At the ωB97M(2)//PBE0-D3(BJ) level, the gas-phase reaction Si(CH2tBu)F3 → SiF3 + CH2tBu shows a bond dissociation energy at 298 K (as an enthalpy) of 416.2 kJ/mol. At the PBE0-D3(BJ) level, the gas-phase reaction PMe2(OH) → PMe2 + OH (remark: not checked against measurements) shows a bond dissociation energy at 298 K (as an enthalpy) of 388.7 kJ/mol and a reaction entropy at 298 K and 1 bar of 157 J/(mol K).